Simulation summary

Q: What does r2SCAN+rVV10 give for the lanthanum indium telluride La3InTe6 (Cmc21)?
A: The bulk modulus is 39 GPa.

Task: estimate the HSEsol result for Zn2SiTe4 (I-42m) (remark: without LO-TO splitting).
Answer: highest Γ-point phonon frequency 376 cm-1

Q: What does Meep, on r2SCAN give for the promethium mercury sulfide Pm6HgS4 (Cmcm)?
A: The extinction ratio of the wire grid at 365 nm is 12.2 dB and the wire-grid transmittance T at λ = 365 nm is 60 %.

Q: What does r2SCAN meta-GGA give for the zinc aluminum oxide Zn4Al2O7 (P63/mmc)?
A: The volume is 10.7 Å3/atom.

Task: estimate the Boltzmann equation in r2SCAN, with Hf's mass set to 91.2 result for the hafnium nickel antimonide Hf3Ni3Sb4 (I-43d) (temperature: 300, mass of: Hf, mass: 91.2).
Answer: orientation-averaged phonon thermal conductivity at 300 K from the Boltzmann transport equation using r²SCAN and a modified mass for one element 3.67 W m⁻¹ K⁻¹, maximum directional κ_L at 300 K from the r2SCAN phonon Boltzmann transport equation with one element's mass modified 3.67 W m⁻¹ K⁻¹, κ_lat along the lowest-conductivity axis (T = 300 K, BTE, r²SCAN, mass of one atomic species changed) 3.67 W m⁻¹ K⁻¹, ratio of maximum to minimum directional lattice thermal conductivity at 300 K from the Boltzmann transport equation with r2SCAN and an altered atomic mass for one element 1.00, isotopically pure average lattice thermal conductivity at 300 K (r2SCAN, BTE, one element's mass changed) 3.86 W m⁻¹ K⁻¹ and average frequency-normalised phonon broadening at 300 K from Boltzmann transport in r2SCAN with a modified mass for one element 0.84 %

Q: What does evGW0 from r2SCAN give for Mg3TeSe2 (Cmc21)?
A: The smallest direct gap from eigenvalue self-consistent GW0 is 4.45 eV.

Task: estimate the r2SCAN meta-GGA result for a (111)-oriented surface of La-Ni-Cd compound La2Ni2Cd3 (Cmmm) (NM calculation).
Answer: surface energy σ 0.70 J m⁻²

Q: What does r2SCAN+rVV10 give for the niobium iron antimonide NbFeSb (F-43m)?
A: The frequency of the lowest Γ-point optical mode is 213 cm-1 and the highest phonon frequency at Γ with the non-analytical term correction is 363 cm-1.